First-principles data

crystal	system	method	remark	result
SnF4(NH3) → SnF3(NH3) + F (gas phase)	-	PBE0-D3(BJ)//ωB97X-D3(BJ)	not checked against measurements	BDE at 0 K 4.61 eV
clean (110) surface of RuAl	O atom (in C5CrO5; bonded to C, and to Ru of the surface; one of 2 alike) of reacted Cr(CO)6 (split into C5CrO5 (on Al and Ru) and CO (on Al and Ru)), adsorbate coverage of 1.00 per nm²	RPBE ΔSCF on r²SCAN+rVV10 geometries	not checked against measurements; other products may be lower	chemical shift of the oxygen 1s binding energy relative to oxygen bonded to carbon in Cr(CO)6 vapour, corrected by adding the work function of the adsorbate-free surface -4.31 eV